First-principles data

We ran r2SCAN on RhMoV2 (Cmcm) and found that its unscreened Drude plasma energy is 4.24 eV, its lowest bare plasma energy over all polarisations is 4.10 eV, its lowest plasmon frequency is 10.93 eV, its plasmonic quality factor −ε1/ε2 at 633 nm is 0.06, its absorptance averaged over the solar spectrum in the opaque limit is 34 % and its visible light transmission (VLT) through a 10 nm film is 11 %.
When In8RuLa2 (P4/mmm) is calculated with r2SCAN, the occupation n_5d per La atom is 2.5, the occupied La 5d band center relative to the Fermi level is -2.13 eV, the occupation n_4f per La atom is 0.1, the occupied La 4f band center relative to the Fermi level is -1.24 eV, the occupation n_4d per Ru atom is 7.6 and the occupied Ru 4d band center relative to the Fermi level is -1.68 eV.
When Li3Pa3HfSe8 (R-3m) is calculated with r2SCAN, the formation energy is -1.52 eV/atom.
We ran r2SCAN on La4Zn3O9 (Pnma) and found that its energy separation between the two highest valence bands is 0.00 eV.
When Li2RaMgP2O8 (P-3) is calculated with HSE06, the calculated band gap is 7.15 eV.
When TlSO5H (P1) is calculated with r2SCAN, the energy separation between the two highest valence bands is 0.02 eV.
When NdOsO4 (Pna21) is calculated with r²SCAN shifted to the HSE06 gap, the refractive index along the a axis at 589 nm is 3.04, the refractive index along the b axis at 589 nm is 3.68 and the refractive index n in the crystallographic c direction at λ = 589 nm is 3.30.
We ran r²SCAN shifted to the HSE06 gap on K4AtO5 (I4) and found that its RI at 589 nm (polarization ⊥ c) is 2.00 and its refractive index n in the crystallographic c direction at λ = 589 nm is 1.63.
We ran r2SCAN on InPdMg (Pnma) and found that its 450 nm reflectance is 59 %, its 550 nm reflectance is 61 %, its 633 nm reflectance is 62 % and its 650 nm reflectance is 64 %.
We ran r²SCAN+rVV10 on Gd6RuCl10 (P-1) and found that its nearest-neighbour Gd–Ru distance is 2.62 Å and its nearest-neighbour Gd–Cl distance is 2.69 Å.
We ran r2SCAN on Pt5Rh4Ru (P4/mmm) and found that its mean net atomic charge of Ru from Bader analysis is 0.38 e, its mean net atomic charge of Rh from Bader analysis is 0.18 e and its mean net atomic charge of Pt from Bader analysis is -0.22 e.
When NpHF6 (C2/m) is calculated with r²SCAN+rVV10, the electron effective mass me* along the c direction is 30 m_e.
When Ga3Pt4La2Ge (P-4m2) is calculated with r2SCAN, the mean net atomic charge of La from Bader analysis is 1.68 e, the mean net atomic charge of Pt from Bader analysis is -1.24 e, the mean net atomic charge of Ga from Bader analysis is 0.47 e and the mean net atomic charge of Ge from Bader analysis is 0.20 e.
When NiPr3 (Pnma) is calculated with r2SCAN, the occupation n_5d per Pr atom is 2.3, the occupied Pr 5d band center relative to the Fermi level is -1.29 eV, the occupation n_3d per Ni atom is 8.8 and the occupied Ni 3d band center relative to the Fermi level is -1.99 eV.
We ran r²SCAN+U on Mn3Cr2Ge3O12 (Ia-3d) and found that its nearest-neighbour Ge–O distance is 1.76 Å, its nearest-neighbour Cr–O distance is 1.98 Å and its nearest-neighbour Mn–O distance is 2.30 Å.
When In3Bi3S8 (R-3m) is calculated with r²SCAN+rVV10, the mean net atomic charge of Bi from Bader analysis is 1.36 e, the mean net atomic charge of In from Bader analysis is 1.18 e and the mean net atomic charge of S from Bader analysis is -0.95 e.